Calculated properties

Nb1 O3 Ra1(310) (Pm-3m); r2SCAN; surface energy: 1.27 J/m²
Cu5V2O8 (P21/c); r2SCAN+U; free path beyond which half of the heat is carried at 300 K by the Boltzmann equation in r2SCAN+U: 25.2 nm; share of the heat-carrying phonons' scattering that is by four-phonon collisions at 300 K by the Boltzmann equation in r2SCAN+U: 17.8 %
Y2Cu3Zn8Al6 (R-3m), (11-20) surface; PBEsol; surface energy: 1.33 J/m²
CeBiNSe2 (P4/nmm); r2SCAN; net moment: 0.00 μB per atom